Computed values

[PBEsol] cubic In4Sb3N (P-43m): longitudinal speed of sound in a polycrystal = 3.276 km/s, transverse speed of sound in a polycrystal = 1.185 km/s, elastic Debye temperature = 130.8 K